Simulation summary

With GGA-PBE, we obtain for the (1 0 0) surface plane of tetragonal TiFeSb₄ (I422) (t_film = 10.0 Å) a nearest-neighbor distance averaged over all atoms of 2.718 Å, a film thickness (nucleus to nucleus) of 8.842 Å and a shortest interatomic distance of 2.634 Å.
Calculations on a two-dimensional (2D) nanosheet of hexagonal MoPBr (P6₃mc) (4-layer-thick film) with PBE+D3(BJ) yield a nearest-neighbor distance averaged over all atoms of 2.492 Å, a thickness t measured between outermost atomic centres of 21.94 Å and an avg. interlayer spacing of 6.170 Å.
With GGA-PBE, we obtain for the (0 1 0) surface plane of orthorhombic palladium monosilicide (t_film = 6.9 Å) a nearest-neighbor distance averaged over all atoms of 2.396 Å, a film thickness (nucleus to nucleus) of 4.920 Å and a shortest interatomic distance of 2.372 Å.
Calculations on the (11-20) surface of TiTaSi2 (P-6m2) (8.7 Å film) with GGA-PBEsol yield a nearest-neighbor distance averaged over all atoms of 2.561 Å, a film thickness (nucleus to nucleus) of 7.140 Å and a shortest interatomic distance of 2.524 Å.
With DFT-LDA, we obtain for the (112̄0) surface plane of trigonal LaNdO₃ (P3m1) (t_film = 3.8 Å) a nearest-neighbor distance averaged over all atoms of 2.184 Å, a film thickness (nucleus to nucleus) of 2.116 Å and a shortest interatomic distance of 2.149 Å.
Calculations on the (1 0 0) surface plane of monoclinic Cu₃In₂AlO₆ (C2/m) (t_film = 10.1 Å) with GGA-PBEsol yield a nearest-neighbor distance averaged over all atoms of 1.882 Å, a film thickness (nucleus to nucleus) of 8.540 Å and a shortest interatomic distance of 1.791 Å.
Calculations on the (0 1 0) surface plane of orthorhombic RbYCdAs₂ (Cmc2₁) (t_film = 22.5 Å) with GGA-PBEsol yield a nearest-neighbor distance averaged over all atoms of 2.838 Å, a film thickness (nucleus to nucleus) of 21.18 Å and a shortest interatomic distance of 2.616 Å.
Calculations on the (11-20) surface of Si2CGe (P3m1) (5.2 Å film) with GGA-PBE yield a nearest-neighbor distance averaged over all atoms of 1.998 Å, a film thickness (nucleus to nucleus) of 4.643 Å and a shortest interatomic distance of 1.796 Å.